ZrRh2Ag [P4/mmm] was studied in r²SCAN, where its imaginary part of the interband dielectric function at 3 eV equals 25 and its imaginary part of the interband dielectric function at 5 eV equals 6.8.

InZrS2 [R3m] was studied in r²SCAN, where its imaginary part of the interband dielectric function at 3 eV equals 10 and its imaginary part of the interband dielectric function at 5 eV equals 8.1.

Bi2 Sr1 Zn2 [Fmmm] was studied in r²SCAN+rVV10, where its imaginary part of the interband dielectric function at 3 eV equals 15 and its imaginary part of the interband dielectric function at 5 eV equals 5.4.

C2 S3 Te1 Y6 [C2/m] was studied in r²SCAN, where its imaginary part of the interband dielectric function at 0.5 eV equals 14, its imaginary part of the interband dielectric function at 0.75 eV equals 7.2, its imaginary part of the interband dielectric function at 1 eV equals 8.6, its imaginary part of the interband dielectric function at 1.25 eV equals 6.7, its imaginary part of the interband dielectric function at 1.5 eV equals 3.4 and its imaginary part of the interband dielectric function at 2 eV equals 4.8.

Within r²SCAN, Dy1 Pt1 Si1 [Pnma] is found to have an imaginary part of the interband dielectric function at 0.5 eV of 39, an imaginary part of the interband dielectric function at 0.75 eV of 25, an imaginary part of the interband dielectric function at 1 eV of 18, an imaginary part of the interband dielectric function at 1.25 eV of 17, an imaginary part of the interband dielectric function at 1.5 eV of 20 and an imaginary part of the interband dielectric function at 2 eV of 14.

Within r²SCAN, YCuP [P-6m2] is found to have an imaginary part of the interband dielectric function at 0.5 eV of 0.00, an imaginary part of the interband dielectric function at 0.75 eV of 0.00, an imaginary part of the interband dielectric function at 1 eV of 0.05, an imaginary part of the interband dielectric function at 1.25 eV of 0.76, an imaginary part of the interband dielectric function at 1.5 eV of 4.1 and an imaginary part of the interband dielectric function at 2 eV of 17.

Co1 Fe3 [Cmmm] was studied in r²SCAN, where its imaginary part of the interband dielectric function at 3 eV equals 16 and its imaginary part of the interband dielectric function at 5 eV equals 5.7.

Within r²SCAN, Ga2 Pd1 Rh3 [Pmc2$_1$] is found to have an imaginary part of the interband dielectric function at 0.5 eV of 90, an imaginary part of the interband dielectric function at 0.75 eV of 72, an imaginary part of the interband dielectric function at 1 eV of 56, an imaginary part of the interband dielectric function at 1.25 eV of 46, an imaginary part of the interband dielectric function at 1.5 eV of 39 and an imaginary part of the interband dielectric function at 2 eV of 26.

Within r²SCAN, TiNi5Si [P4/mmm] is found to have an imaginary part of the interband dielectric function at 3 eV of 15 and an imaginary part of the interband dielectric function at 5 eV of 8.8.

Within r²SCAN, As1 P1 S2 Zr2 [Imm2] is found to have an imaginary part of the interband dielectric function at 0.5 eV of 17, an imaginary part of the interband dielectric function at 0.75 eV of 9.5, an imaginary part of the interband dielectric function at 1 eV of 7.4, an imaginary part of the interband dielectric function at 1.25 eV of 6.1, an imaginary part of the interband dielectric function at 1.5 eV of 5.7 and an imaginary part of the interband dielectric function at 2 eV of 9.4.

La3 Mg5 [Im-3m] was studied in r²SCAN, where its imaginary part of the interband dielectric function at 3 eV equals 7.7 and its imaginary part of the interband dielectric function at 5 eV equals 6.8.

Ga1 Sc1 Si1 Zn1 [Pmmm] was studied in r²SCAN, where its imaginary part of the interband dielectric function at 0.5 eV equals 27, its imaginary part of the interband dielectric function at 0.75 eV equals 24, its imaginary part of the interband dielectric function at 1 eV equals 20, its imaginary part of the interband dielectric function at 1.25 eV equals 19, its imaginary part of the interband dielectric function at 1.5 eV equals 27 and its imaginary part of the interband dielectric function at 2 eV equals 34.

ScRhPdAl [F-43m] was studied in r²SCAN, where its imaginary part of the interband dielectric function at 0.5 eV equals 55, its imaginary part of the interband dielectric function at 0.75 eV equals 13, its imaginary part of the interband dielectric function at 1 eV equals 13, its imaginary part of the interband dielectric function at 1.25 eV equals 18, its imaginary part of the interband dielectric function at 1.5 eV equals 16 and its imaginary part of the interband dielectric function at 2 eV equals 8.2.

La2 Ru2 Zn1 [C2/c] was studied in r²SCAN, where its imaginary part of the interband dielectric function at 3 eV equals 18 and its imaginary part of the interband dielectric function at 5 eV equals 8.3.

Within r²SCAN+rVV10, Co2 Pt1 Se6 [C2/m] is found to have an imaginary part of the interband dielectric function at 0.5 eV of 30, an imaginary part of the interband dielectric function at 0.75 eV of 18, an imaginary part of the interband dielectric function at 1 eV of 17, an imaginary part of the interband dielectric function at 1.25 eV of 15, an imaginary part of the interband dielectric function at 1.5 eV of 14 and an imaginary part of the interband dielectric function at 2 eV of 16.

Within r²SCAN+U, C2 Na1 Ni1 O6 [R-3] is found to have an imaginary part of the interband dielectric function at 0.5 eV of 13, an imaginary part of the interband dielectric function at 0.75 eV of 2.8, an imaginary part of the interband dielectric function at 1 eV of 1.4, an imaginary part of the interband dielectric function at 1.25 eV of 1.6, an imaginary part of the interband dielectric function at 1.5 eV of 1.3 and an imaginary part of the interband dielectric function at 2 eV of 1.1.

Within r²SCAN, Ni3 Pt4 Ti1 [I4/mmm] is found to have an imaginary part of the interband dielectric function at 3 eV of 20 and an imaginary part of the interband dielectric function at 5 eV of 5.8.

Ti3CoN [Cmcm] was studied in r²SCAN, where its imaginary part of the interband dielectric function at 0.5 eV equals 55, its imaginary part of the interband dielectric function at 0.75 eV equals 43, its imaginary part of the interband dielectric function at 1 eV equals 36, its imaginary part of the interband dielectric function at 1.25 eV equals 35, its imaginary part of the interband dielectric function at 1.5 eV equals 29 and its imaginary part of the interband dielectric function at 2 eV equals 21.

Ba2 S2 Se2 U1 [I4/mmm] was studied in r²SCAN+rVV10, where its imaginary part of the interband dielectric function at 0.5 eV equals 0.77, its imaginary part of the interband dielectric function at 0.75 eV equals 0.88, its imaginary part of the interband dielectric function at 1 eV equals 0.78, its imaginary part of the interband dielectric function at 1.25 eV equals 1.0, its imaginary part of the interband dielectric function at 1.5 eV equals 0.14 and its imaginary part of the interband dielectric function at 2 eV equals 0.41.

Within r²SCAN, Ga1 Mn2 V2 [I4mm] is found to have an imaginary part of the interband dielectric function at 0.5 eV of 9.6, an imaginary part of the interband dielectric function at 0.75 eV of 15, an imaginary part of the interband dielectric function at 1 eV of 25, an imaginary part of the interband dielectric function at 1.25 eV of 24, an imaginary part of the interband dielectric function at 1.5 eV of 20 and an imaginary part of the interband dielectric function at 2 eV of 24.

Mn3 Pt1 [I4/mmm] was studied in r²SCAN, where its imaginary part of the interband dielectric function at 3 eV equals 16 and its imaginary part of the interband dielectric function at 5 eV equals 7.8.

Within r²SCAN, Au1 In1 Pd1 Ti1 [F-43m] is found to have an imaginary part of the interband dielectric function at 3 eV of 18 and an imaginary part of the interband dielectric function at 5 eV of 9.4.

CaIrZnGe [R3m] was studied in r²SCAN, where its imaginary part of the interband dielectric function at 0.5 eV equals 42, its imaginary part of the interband dielectric function at 0.75 eV equals 28, its imaginary part of the interband dielectric function at 1 eV equals 31, its imaginary part of the interband dielectric function at 1.25 eV equals 28, its imaginary part of the interband dielectric function at 1.5 eV equals 28 and its imaginary part of the interband dielectric function at 2 eV equals 9.7.

Bi1 Zr5 [Cmmm] was studied in r²SCAN, where its imaginary part of the interband dielectric function at 0.5 eV equals 88, its imaginary part of the interband dielectric function at 0.75 eV equals 60, its imaginary part of the interband dielectric function at 1 eV equals 43, its imaginary part of the interband dielectric function at 1.25 eV equals 34, its imaginary part of the interband dielectric function at 1.5 eV equals 24 and its imaginary part of the interband dielectric function at 2 eV equals 19.

Within r²SCAN, Ca2 Ge1 Ni3 [P6$_3$/mmc] is found to have an imaginary part of the interband dielectric function at 3 eV of 9.7 and an imaginary part of the interband dielectric function at 5 eV of 5.4.

Within r²SCAN, Mg5Au2Ga5 [C2/m] is found to have an imaginary part of the interband dielectric function at 3 eV of 13 and an imaginary part of the interband dielectric function at 5 eV of 3.0.

Ba1 Ni1 Sr3 [Pm-3m] was studied in r²SCAN, where its imaginary part of the interband dielectric function at 0.5 eV equals 34, its imaginary part of the interband dielectric function at 0.75 eV equals 24, its imaginary part of the interband dielectric function at 1 eV equals 22, its imaginary part of the interband dielectric function at 1.25 eV equals 19, its imaginary part of the interband dielectric function at 1.5 eV equals 15 and its imaginary part of the interband dielectric function at 2 eV equals 9.1.

Y4Rh3Au [P4/mmm] was studied in r²SCAN, where its imaginary part of the interband dielectric function at 0.5 eV equals 70, its imaginary part of the interband dielectric function at 0.75 eV equals 33, its imaginary part of the interband dielectric function at 1 eV equals 20, its imaginary part of the interband dielectric function at 1.25 eV equals 16, its imaginary part of the interband dielectric function at 1.5 eV equals 13 and its imaginary part of the interband dielectric function at 2 eV equals 8.6.

Ga1 Pt2 Sn1 [P-6m2] was studied in r²SCAN, where its imaginary part of the interband dielectric function at 0.5 eV equals 7.7, its imaginary part of the interband dielectric function at 0.75 eV equals 5.0, its imaginary part of the interband dielectric function at 1 eV equals 6.3, its imaginary part of the interband dielectric function at 1.25 eV equals 11, its imaginary part of the interband dielectric function at 1.5 eV equals 18 and its imaginary part of the interband dielectric function at 2 eV equals 10.

Sc6SiTe3S2 [C2/m] was studied in r²SCAN, where its imaginary part of the interband dielectric function at 0.5 eV equals 32, its imaginary part of the interband dielectric function at 0.75 eV equals 9.1, its imaginary part of the interband dielectric function at 1 eV equals 3.8, its imaginary part of the interband dielectric function at 1.25 eV equals 5.1, its imaginary part of the interband dielectric function at 1.5 eV equals 9.9 and its imaginary part of the interband dielectric function at 2 eV equals 11.

Within r²SCAN, Ga1 Nb2 Pd1 [P4/mmm] is found to have an imaginary part of the interband dielectric function at 3 eV of 14 and an imaginary part of the interband dielectric function at 5 eV of 9.4.

Within r²SCAN, C1 Rh1 V2 [P6$_3$/mmc] is found to have an imaginary part of the interband dielectric function at 3 eV of 16 and an imaginary part of the interband dielectric function at 5 eV of 11.